Computed values

## amorphous Si<sub>3</sub>N<sub>4</sub> with 4.3 NH<sub>2</sub> and 4.3 NH per 100 Å² of surface, reaction N-H* + MoCl5 → N-MoCl4* + HCl at a full inhibitor layer of pivalic acid (bound by tBuCOOH + NH2* → C5H9O2* + NH3; 3.4 per nm²), 1.16 nm² periodic slab, gas held at 10 Pa
transition-state theory on r2SCAN+rVV10 results
remark: not checked against measurements; from a constrained structure, not a true saddle; its edge-sharing tetrahedra may be unusually reactive; one patch of a glass that a learned potential made; the final products' energy is unknown; the slab has a lower form; with estimated vibrations
log10 of the site-normalised net rate (s⁻¹) at 250 °C, parallel reactions not considered: -52.2
log10 of the site-normalised net rate (s⁻¹) at 400 °C, parallel reactions not considered: -41.0
log10 of the site-normalised net rate (s⁻¹) at 550 °C, parallel reactions not considered: -33.9

## amorphous SiO<sub>2</sub> with 4.1 OH/nm², reaction [C11H19O2]* + HfCp(NMe2)3 → NMe2* + [C11H19O2]Hf(C5H5)(NMe2)2* (HfCp(NMe2)3 = (cyclopentadienyl)tris(dimethylamido)hafnium) at a full inhibitor layer of 2,2,6,6-tetramethyl-3,5-heptanedione (enol) (bound by Hthd + OH* → C11H19O2* + H2O; 1.4 per nm²), less one molecule per cell,, 1.45 nm² periodic slab, gas held at 10 Pa
transition-state theory on ωB97M-V//r2SCAN+rVV10 results
remark: not checked against measurements; an unconfirmed saddle; one patch of a glass that a learned potential made; other bonds change too; the slab has a lower form; with estimated vibrations
log10 of the site-normalised net rate (s⁻¹) at 150 °C, parallel reactions not considered: -25.2
log10 of the site-normalised net rate (s⁻¹) at 250 °C, parallel reactions not considered: -21.3
log10 of the site-normalised net rate (s⁻¹) at 350 °C, parallel reactions not considered: -18.7

## amorphous Al<sub>2</sub>O<sub>3</sub> with 7.2 OH/nm², reaction O-H* + Ru(cymene)(chd) → O-Ru(cymene)(chd·H)* (Ru(cymene)(chd) = (1,3-cyclohexadiene)(p-cymene)ruthenium), 1.11 nm² periodic slab, gas held at 10 Pa
transition-state theory on HSE06-D3(BJ)//r2SCAN+rVV10 results
remark: r2SCAN+rVV10 missed its lab check on sticking probabilities; a lower path may exist; crowded by its periodic images; includes a surface proton's move; one patch of a glass that a learned potential made; the product can fall back, so it assumes a further step that takes 1 s; the saddle may be that of another motion; the slab has a lower form
log10 of the site-normalised net rate (s⁻¹) at 150 °C, parallel reactions not considered: -12.4
log10 of the site-normalised net rate (s⁻¹) at 250 °C, parallel reactions not considered: -12.2
log10 of the site-normalised net rate (s⁻¹) at 350 °C, parallel reactions not considered: -12.8
log10 of the site-normalised net rate (s⁻¹) at 450 °C, parallel reactions not considered: -13.3

## clean (0001) surface of ruthenium, reaction [C2H3O2]* + RuCpEt(CO)2 → [C2H3O2]Ru(C5H5)Et(CO)* + CO (RuCpEt(CO)2 = dicarbonyl(cyclopentadienyl)(ethyl)ruthenium) at a full inhibitor layer of acetic acid (bound by AcOH → C2H3O2* + ½ H2; 7.6 per nm²), less one molecule per cell,, 1.57 nm² periodic slab, gas held at 10 Pa
transition-state theory on r2SCAN+rVV10 results
remark: not checked against measurements; from a constrained structure, not a true saddle; the final products' energy is unknown; with estimated vibrations
log10 of the site-normalised net rate (s⁻¹) at 150 °C, parallel reactions not considered: -31.8
log10 of the site-normalised net rate (s⁻¹) at 250 °C, parallel reactions not considered: -26.3
log10 of the site-normalised net rate (s⁻¹) at 350 °C, parallel reactions not considered: -22.5

## bare W(110), reaction SiH2I2 → SiH2I* + I* at a full inhibitor layer of butanethiol (bound by BuSH → C4H9* + S* + ½ H2; 2.7 per nm²), 1.48 nm² cell, gas at 10 Pa
transition-state theory on rev-vdW-DF2//r2SCAN+rVV10 results
remark: not checked against measurements; from a constrained structure, not a true saddle; other bonds change too; the inhibitors move aside, over an unknown barrier; the top may be a constrained point on the way into the layer; with estimated vibrations
log10 of the site-normalised net rate (s⁻¹) at 250 °C, parallel reactions not considered: -6.7
log10 of the site-normalised net rate (s⁻¹) at 400 °C, parallel reactions not considered: -5.4
log10 of the site-normalised net rate (s⁻¹) at 550 °C, parallel reactions not considered: -4.5

## amorphous HfO2 with 6.7 OH per nm², reaction O-H* + BCl3 → O-BCl2* + HCl, 1.19 nm² cell, gas at 10 Pa
transition-state theory on rev-vdW-DF2//r2SCAN+rVV10 results
remark: this method missed its lab check on sticking probabilities; includes a surface proton's move; one patch of a glass that a learned potential made; the adsorbed product is no minimum; the products lie above the transition state; the saddle covers only an earlier part of the step; with estimated vibrations
log10 of the site-normalised net rate (s⁻¹) at 150 °C, parallel reactions not considered: 4.2
log10 of the site-normalised net rate (s⁻¹) at 250 °C, parallel reactions not considered: 4.3
log10 of the site-normalised net rate (s⁻¹) at 350 °C, parallel reactions not considered: 4.3
log10 of the site-normalised net rate (s⁻¹) at 450 °C, parallel reactions not considered: 4.3

## bare Mo(110), reaction C5H7O2* + H2O → Hacac + OH* at a full inhibitor layer of acetylacetone (enol) (bound by Hacac → C5H7O2* + ½ H2; 3.3 per nm²), 1.54 nm² cell, gas at 10 Pa
transition-state theory on rev-vdW-DF2//r2SCAN+rVV10 results
remark: r2SCAN+rVV10 missed its lab check on layers' densities and losses; a higher saddle may lie on the way; includes a rearrangement of the surface; the loss may only thin the layer; the reference surface relaxed to a lower form; with estimated vibrations
log10 of the site-normalised net rate (s⁻¹) at 150 °C, parallel reactions not considered: -10.8
log10 of the site-normalised net rate (s⁻¹) at 250 °C, parallel reactions not considered: -7.1
log10 of the site-normalised net rate (s⁻¹) at 350 °C, parallel reactions not considered: -4.7
log10 of the site-normalised net rate (s⁻¹) at 450 °C, parallel reactions not considered: -3.1

## clean TiN(100), reaction MoO2Cl2 → MoO2Cl* + Cl* at a full inhibitor layer of butylamine (bound by BuNH2 → C4H10N* + ½ H2; 5.6 per nm²), 1.78 nm² periodic slab, gas held at 10 Pa
transition-state theory on r2SCAN+rVV10 results
remark: not checked against measurements; from a constrained structure, not a true saddle; the inhibitors move aside, over an unknown barrier; the rate leaves out the wait in a deeper state, so may be far too fast; the top may be a constrained point on the way into the layer; with estimated vibrations
log10 of the site-normalised net rate (s⁻¹) at 250 °C, parallel reactions not considered: 2.3
log10 of the site-normalised net rate (s⁻¹) at 400 °C, parallel reactions not considered: 1.7
log10 of the site-normalised net rate (s⁻¹) at 550 °C, parallel reactions not considered: 1.4